Computed values

Calculations on a P dopant on a Si site in β-Si<sub>3</sub>N<sub>4</sub> (q = -3, P relaxed off-site to a vacancy–interstitial-like geometry, no electron–phonon scattering, isotropic average) with r2SCAN + T-matrix and Boltzmann transport (remark: this method missed its lab check on dopants that give free carriers; the defect's scattering is probably a little low; may not be converged in the phonon mesh; this method makes the pure crystal's conductivity far too high; a defect's relative effect may be much too large) yield a concentration of defects at which the phonon thermal conductivity at 300 K falls by 10% of 3.8e+18 per cm³ and a concentration of defects at which the phonon thermal conductivity at 300 K falls by 50% of 5.7e+19 per cm³.
Calculations on a Cl dopant on an O site in α-Ga<sub>2</sub>O<sub>3</sub> (charge state +1, free-carrier scattering neglected, directionally averaged) with r2SCAN + T-matrix and Boltzmann transport (remark: this method missed its lab check on dopants that give free carriers; the defect's scattering is probably a little low) yield a concentration of defects at which the phonon thermal conductivity at 300 K falls by 10% of 1.1e+20 per cm³.
Calculations on a Si dopant on an Al site in B3 AlSb (q = -1, off-site relaxation to a geometry resembling Si_i + neighboring vacancy, w/o free-carrier scattering) with PBEsol (partly with r2SCAN force constants) + T-matrix and Boltzmann transport (remark: the same calculation in r2SCAN missed its lab check on dopants that give free carriers; the defect's scattering is probably a little low; from a small supercell, whose images affect the defect strongly) yield a concentration of defects at which the phonon thermal conductivity at 300 K falls by 10% of 2e+18 per cm³ and a concentration of defects at which the phonon thermal conductivity at 300 K falls by 50% of 3.4e+19 per cm³.
Calculations on a Rh dopant on an In site in ZnInGaO<sub>4</sub> in R3m (ordered model, q = 0, orientational average) with PBEsol (partly with r2SCAN force constants) + T-matrix and Boltzmann transport (remark: the same calculation in r2SCAN missed its lab check; the real, disordered material conducts heat much less well) yield a concentration of defects at which the phonon thermal conductivity at 300 K falls by 10% of 2.2e+20 per cm³.
With HSE06 (partly with r2SCAN force constants) + T-matrix and Boltzmann transport, we obtain for a Mg interstitial defect in zinc-blende InAs in F-43m (defect charge +2, carrier-phonon scattering not included) (remark: the same calculation in r2SCAN missed its lab check on dopants that give free carriers; the defect's scattering is probably a little low) a concentration of defects at which the phonon thermal conductivity at 300 K falls by 10% of 1.9e+19 per cm³ and a concentration of defects at which the phonon thermal conductivity at 300 K falls by 50% of 3.4e+20 per cm³.
Calculations on Ta on Al's site in α-Al2O3 in R-3c (neutral, 2 unpaired electrons, averaged over directions) with r2SCAN + T-matrix and Boltzmann transport (remark: this method missed its lab check; leaves out scattering by the defect's spin or reorientation; may not be converged in the phonon mesh) yield a concentration of defects at which the phonon thermal conductivity at 300 K falls by 10% of 1e+19 per cm³ and a concentration of defects at which the phonon thermal conductivity at 300 K falls by 50% of 1.9e+20 per cm³.
With HSE06 (partly with r2SCAN force constants) + T-matrix and Boltzmann transport, we obtain for a Cl dopant on an As site in cubic BAs in F-43m (defect charge +2, carrier-phonon scattering not included) (remark: the same calculation in r2SCAN missed its lab check on dopants that give free carriers; from a small supercell, whose images affect the defect strongly; rough, as an atom is too loosely held to be harmonic) a concentration of defects at which the phonon thermal conductivity at 300 K falls by 10% of 4e+17 per cm³ and a concentration of defects at which the phonon thermal conductivity at 300 K falls by 50% of 3.9e+18 per cm³.
Calculations on a Ga dopant on a Be site in bromellite (BeO) (charge state -1, free-carrier scattering neglected, directionally averaged) with HSE06 (partly with r2SCAN force constants) + T-matrix and Boltzmann transport (remark: the same calculation in r2SCAN missed its lab check on dopants that give free carriers; the defect's scattering is probably a little low) yield a concentration of defects at which the phonon thermal conductivity at 300 K falls by 10% of 3.3e+18 per cm³ and a concentration of defects at which the phonon thermal conductivity at 300 K falls by 50% of 3.8e+19 per cm³.
With r2SCAN + T-matrix and Boltzmann transport, we obtain for a Fe dopant on a Zr site in baddeleyite (ZrO<sub>2</sub>) (charge state -1, 5 unpaired electrons, free-carrier scattering neglected, directionally averaged) (remark: this method missed its lab check on dopants that give free carriers; the defect's scattering is probably a little low; leaves out scattering by the defect's spin or reorientation; the host's anharmonic force constants fit less well than usual) a concentration of defects at which the phonon thermal conductivity at 300 K falls by 10% of 6.1e+19 per cm³.